Simulation summary

r2SCAN meta-GGA gives Mn_{i} migration in hexagonal hafnium diboride in P6/mmm a QTAIM (Bader) net atomic charge of Mn at the saddle point of -0.18 e, a magnetic moment of Mn at the transition state of 0.72 Bohr magnetons, a relaxation volume at the saddle point of 18.5 Å^3, a nearest manganese-boron distance at the transition state of 1.91 angstrom and a nearest manganese-hafnium distance at the transition state of 1.98 angstrom.